{"formula": "4H-silicon carbide", "case": "defect pair of a B dopant on a Si site and a Mg dopant on a Si site (B_Si–Mg_Si), 4H polytype, charge 0, spin 3/2, on the quasi-cubic site of Si and the quasi-cubic site of Si, about C1 symmetry, nucleus: C with 3 Si at 1.85 to 1.87 Å and 1 Mg at 2.15 Å, 3.63 Å from the atom with the most spin", "xc": "r²SCAN on HSE06 geometries", "remark": "the ground state is unsure", "Voronoi atomic spin population ρ [electrons]": 0.349}
{"formula": "cubic W (tungsten)", "sg": "No. 229", "case": "In replacing W at a ⟨100⟩ dislocation of edge character, Burgers vector ⟨100⟩, line along ⟨011⟩, glide plane (011), one defect per 8.9 Å of line", "xc": "DFT (PBEsol)", "nearest-neighbor distance of In at the dislocation core [angstrom]": 2.68, "q_Löwdin(In) at the dislocation core [e]": -0.74, "distance r from the core center, most stable site [angstrom]": 1.4, "excess Voronoi cell volume at its preferred segregation site in the solute-free core [%]": 24.5}
{"formula": "clean m-ZrO₂(-111)", "case": "surface Zr atom (bonded to 6 O and H; 0.9 Å below the adsorbate-free surface's top heavy atom) beside intact adsorbed SiHCl3, coverage 0.75 per nm²", "xc": "r²SCAN ΔSCF on r²SCAN+rVV10 geometries", "remark": "its lab check passed, but had no case like this; its calibration, in a metal, may not carry over; at best metastable, as a reacted form is lower; less sure for a transition metal in a compound", "E_B(Zr 3d5/2) (adsorbate-free surface E_vac = 0, calibrated to one experimental line) [eV]": 186.44}
{"formula": "antipolar Pbca polymorph of HfO₂ co-substituted with yttrium (12.5% of metal sites) and titanium (6.25% of metal sites) and compensated by oxygen vacancies (3.12% of oxygen sites)", "case": "stress-free, one quasi-random Hf26Y4Ti2O62 cell", "xc": "r²SCAN+rVV10", "effective CN of Y": 6.5, "average first-shell bond length of Y [angstrom]": 2.260, "effective CN of Hf": 6.6, "average first-shell bond length of Hf [angstrom]": 2.128, "effective CN of Ti": 5.3, "average first-shell bond length of Ti [angstrom]": 1.940}
{"formula": "SF₆ on a free-standing WS₂ monolayer", "case": "coverage 0.72 per nm², intact", "xc": "ωB97M-V//r²SCAN+rVV10", "remark": "not checked against measurements", "adsorption energy E_ads (negative = exothermic) [eV]": -0.25}
{"formula": "fourth transition state in the aqueous cleavage of the B-N bond of B(NH2)2-NHB(NH2)2 (a cluster model of boron nitride) by H3PO4", "case": "3 further explicit waters, etchant at 1 mol/L, associative path; at this point: B-N breaks", "xc": "ωB97M-V/SMD//B3LYP-D4", "Wiberg bond order between the central B and the leaving N": 0.20, "intrinsic atomic orbital (IAO) charge on the B center [e]": 0.82, "leaving N atom charge (IAO) [e]": -0.80}
{"formula": "ZnTe (zinc telluride)", "case": "defect pair of a Te monovacancy and a Te monovacancy (V_Te–V_Te), in its lowest form at each charge", "xc": "HSE06 hybrid DFT", "remark": "not checked against measurements", "formation energy change ΔE_form of the defect in charge state 0 for a -1.5% hydrostatic change in cell volume [meV]": -113, "formation energy change ΔE_form of the defect in charge state 0 for a +1.5% hydrostatic change in cell volume [meV]": 78, "ΔE_f at -2% biaxial strain in the (001) plane, lowest-energy defect orientation, q = 0 [meV]": -289, "ΔE_form (-1% strain, uniaxial stress ∥ [110], q = 0, most stable orientation) [meV]": -90, "ΔE_form (+1% strain, uniaxial stress ∥ [110], q = 0, most stable orientation) [meV]": -11}
{"formula": "non-crystalline In–Ga–Zn oxide with [In]:[Ga]:[Zn] = 4:1:1", "case": "O atom (bonded to 3 In; to 3 In and 1 Ga without the defect; 2.73 Å from the defect) at an O vacancy holding one H (charge -1; as H on metal; the missing O was bonded to 1 In and 2 Ga; nearest metals Ga at 1.6 Å, In at 1.7 Å, Ga at 2.1 Å, In at 3.5 Å and In at 3.6 Å)", "xc": "r2SCAN meta-GGA", "remark": "such values missed their lab check; a learned potential made the glass; it may ionize in a larger cell; metals trap two of the electrons, and in HSE06 such forms are almost never as stable as charge +1", "NQCC C_Q for ¹⁷O [MHz]": 2.82, "electric field gradient asymmetry parameter": 0.76}